First-principles data

gaseous WCp2⁻ (doublet, anion of: bis(cyclopentadienyl)tungsten) was studied in ωB97X-D3(BJ), where its Hirshfeld charge of the tungsten atom equals 0.03 e, its partial charge per Cp ligand (Hirshfeld) equals -0.52 e, its Hirshfeld spin on W equals 0.70 and its Hirshfeld spin population on each cyclopentadienyl ligand equals 0.15.
Within HSE06 on r²SCAN geometries, a Ga atom (bonded to 5 O; 3.07 Å from the defect) at an O vacancy holding one H (charge +1; as H on metal; the missing O was bonded to 2 In and 1 Zn; nearest metals In at 1.7 Å, In at 2.4 Å, Ga at 3.1 Å, Zn at 3.3 Å and In at 3.6 Å) in underdense amorphous InGaZnO4 of density 4.75 g/cm³ (remark: such values missed their lab check; a learned potential made the glass) is found to have a ⁷¹Ga QCC (C_Q) of -17.3 MHz.
an isolated pair of neutral Kr and Te atoms (lowest electronic state found, classical scattering by the repulsive part of the potential, by centre-of-mass energy) was studied in scalar-relativistic ωB97M-V (remark: not checked against measurements), where its diffusion cross-section Q⁽¹⁾ at E = 100 eV equals 5.47 Å², its diffusion cross-section Q⁽¹⁾ at E = 300 eV equals 3.35 Å², its diffusion cross-section Q⁽¹⁾ at E = 1000 eV equals 1.83 Å² and its diffusion cross-section Q⁽¹⁾ at E = 3000 eV equals 0.954 Å².
Within r²SCAN-D4//PBE0-D3(BJ), the gas-phase reaction BiH2(iBu) → BiH + isobutane (remark: not checked against measurements; spin-orbit coupling is treated only roughly) is found to have a ΔH(298 K) of reaction of -28.1 kJ/mol.
Within HSE06-D3(BJ)//r²SCAN+rVV10, the etch step (*O)Si(OH)3 + H2O(g) + NH3(g) → *OH + NH3(g) + Si(OH)4(g) (H2O breaking the last Si-O back bond, with NH3 as the proton's relay; once the site has reacted with 1 H2O) on hydroxylated α-quartz SiO2(0001) (9.7 geminal silanols/nm²) (1.44 nm² surface cell) (remark: not checked against measurements) is found to have an energy change on co-adsorbing the two unreacted molecules (negative means bound) of -1.27 eV.
Within GGA-PBEsol, the band of the N-H stretch of weakly hydrogen-bonded NH bonded to three Al (2 modes per cell) at the reacting site before the step N-H* + HfCl4 → N-HfCl3* + HCl on AlN(10-10), with one NH2 on each top Al and one H on each top N (0.9 nm² cell) is found to have an average bond length for the stretching mode of 1.044 Å.
Within LAK on r²SCAN geometries, an O atom (bonded to 2 Ga and 1 Zn; 3.78 Å from the defect) at interstitial H (charge -1; as a hydroxyl; nearest metals Zn at 2.4 Å, Ga at 2.5 Å, Ga at 2.6 Å, In at 2.8 Å and Ga at 2.8 Å) in amorphous In-Ga-Zn oxide (In:Ga:Zn = 2:1:2) (remark: such values missed their lab check; a learned potential made the glass; the structure isn't a minimum in HSE06; it may ionize in a larger cell; metals trap two of the electrons, and in HSE06 such forms are almost never as stable as charge +1; includes a lasting rearrangement of the glass) is found to have a ¹⁷O quadrupole coupling constant (C_Q) of 4.75 MHz.
the reaction Si3H8* → SiH3SiH2* + SiH3* on Si-terminated C54-TiSi2(111) precovered with 10.3 Cl per nm² (surface cell area 1.36 nm²) was studied in RPBE//rev-vdW-DF2 (remark: the surface itself rearranges; the layer rearranges into a lower form than its reference; an adsorbed state may be short-lived; it may split as it lands; the layer has a lower arrangement that the search missed; the saddle has no imaginary mode on a rigid slab; counts from the reactant's rearranged layer; the top may be too high, as its layer is in a higher form than the reactant's; may include a further rebuilding of the surface; the reactant is unbound in this method, so this means little), where its energy barrier for the surface reaction from the adsorbed initial state equals 3.41 eV.
the gas-phase dissociative ionization e⁻ + SiMe2(iBu) → SiMe(iBu)⁺ + CH3 + 2 e⁻ was studied in r²SCAN-D4//ωB97X-D3(BJ) (remark: not checked against measurements), where its thermochemical threshold at 0 K equals 9.87 eV.
Within PBE0-D3(BJ)//ωB97X-D3(BJ), the gas-phase dissociation nOctSH → CH3CH2CH2CH2CH2CH2CH2CH2S + H (parent molecule: 1-octanethiol) (remark: not checked against measurements) is found to have a bond dissociation energy at 0 K of 3.54 eV.
gaseous RuH(CO)4 (name: tetracarbonylhydridoruthenium) was studied in r²SCAN-D4//ωB97X-D3(BJ) (remark: not checked against measurements), where its ionisation energy (vertical) equals 7.97 eV, its IP_ad equals 7.20 eV, its EA (vertical) equals 2.04 eV, its adiabatic electron affinity equals 2.71 eV and its VDE (anion) equals 3.52 eV.
the reaction CH3CH* + O* → CH2CH* + OH* on Ir(111) was studied in optB88-vdW//rev-vdW-DF2 (remark: not checked against measurements), where its reaction energy relative to isolated adsorbed species, without coadsorbate interactions equals -0.01 eV.